First-principles data

Calculations on the gas-phase reaction tmeda → CH3N(CH3)CHCH2 + HN(CH3)2 (tmeda: tetramethylethylenediamine) with optB88-vdW//PBE0-D3(BJ) (remark: not checked against measurements) yield an enthalpy of reaction at 298 K of 43.3 kJ mol⁻¹.

Calculations on the gas-phase reaction Si(CH3)3(N(CH3)2) → Si(CH3)3(N(CH2)(CH3)) + H with ωB97M-V//PBE0-D3(BJ) (remark: not checked against measurements) yield an enthalpy of reaction at 298 K of 375.9 kJ mol⁻¹.

Calculations on the gas-phase reaction RhCp(CO)2 + H2 → RhH(CO)2 + CpH with CCSD(T)//PBE0-D3(BJ) (remark: not checked against measurements) yield an enthalpy of reaction at 298 K of 188.2 kJ mol⁻¹.

With CCSD(T)//PBE0-D3(BJ), we obtain for the gas-phase reaction Ru(CH3)Cp(CO)2 → Ru(CH3)Cp(CO) + CO (remark: the same calculation in ωB97M-V missed its lab check) an enthalpy of reaction at 298 K of 206.0 kJ mol⁻¹.

Calculations on the gas-phase oxidative addition of HCl to RhCl3 to form RhHCl4 with CCSD(T)//ωB97X-D3(BJ) (remark: the same calculation in ωB97M-V missed its lab check on transition metals' reaction enthalpies; a ground state's spin is unsure; a species has a lower, rearranged form) yield a ΔH$_{rxn}$ at 298 K of 69.2 kJ mol⁻¹.

With CCSD(T)//PBE0-D3(BJ), we obtain for the gas-phase reaction SiF3(StBu) → SiF3(SH) + Me2C=CH2 (remark: not checked against measurements) an enthalpy of reaction at 298 K of 76.9 kJ mol⁻¹.

With r2SCAN-D4//ωB97X-D3(BJ), we obtain for the ligand-exchange pathway from Ir(CH$_{2}$CHCH$_{2}$)(CO)$_{3}$ + SiH$_{2}$Cl$_{2}$ to IrCl(CO)$_{3}$ + SiH$_{2}$ClCH$_{2}$CHCH$_{2}$ in the gas phase (remark: not checked against measurements) a ΔH$_{rxn}$ at 298 K of 35.1 kJ mol⁻¹.

With PW6B95-D3(BJ)//ωB97X-D3(BJ), we obtain for the gas-phase ligand exchange ZrF4 + AlI3 → ZrF3I + AlFI2 (remark: not checked against measurements) a ΔH$_{rxn}$ at 298 K of 6.3 kJ mol⁻¹.